HSE06 hybrid DFT gives cubic IrPTe (P213, #198) an E_f of -0.70 eV per atom.
OFR2 predicts that tetragonal ZnInAlS4 (I-4, #82) has a cell volume per atom of 22.1 Å3/atom.
r2SCAN meta-GGA gives orthorhombic NbVB4 (Pmmm, #47) (1/1 SL) an E_f of -0.73 eV per atom.
PBEsol+SOC predicts that rhombohedral BaSrLaRuO6 (R3, #146) ([11-20] axis strained uniaxially by +3%) (remark: not the ground state) has a largest atomic spin magnetic moment of 1.931 Bohr magnetons and a magnitude of the largest atomic orbital magnetic moment of 0.033 Bohr magnetons.